First-principles data

- α-ThC2 (C2/c): r2SCAN meta-GGA (remark: metallic, and in good metals electrons carry most of the heat) electronic thermal conductivity by Wiedemann Franz at 300 K 67.00 W/(m K), Debye mean of the sound speeds 2.59 km/s, highest sound speed in any direction 5.61 km/s, lowest sound speed in any direction 1.55 km/s, acoustic impedance of a polycrystal 41.8 MRayl, least lattice thermal conductivity at 300 K by Cahill's model 0.77 W/(m K)
- rock-salt NbC: r2SCAN meta-GGA (remark: metallic, and in good metals electrons carry most of the heat) electronic thermal conductivity by Wiedemann Franz at 300 K 31.00 W/(m K), Debye mean of the sound speeds 5.80 km/s, highest sound speed in any direction 9.36 km/s, lowest sound speed in any direction 4.85 km/s, acoustic impedance of a polycrystal 68.1 MRayl, least lattice thermal conductivity at 300 K by Cahill's model 1.52 W/(m K)